crystal & functional & remark & per-path rate constant for hopping in the direction with the second-lowest barrier at 25 °C [s⁻¹] & per-path rate constant for hopping in the direction with the second-lowest barrier at 100 °C [s⁻¹] & per-path rate constant for hopping in the direction with the second-lowest barrier at 250 °C [s⁻¹] & per-path rate constant for hopping in the direction with the second-lowest barrier at 400 °C [s⁻¹] \\
\hline
a single S adatom on Cu(110) & transition-state theory on r2SCAN+rVV10 & this method missed its lab check on barriers & 4e-06 & 0.015 & 180 & 32000 \\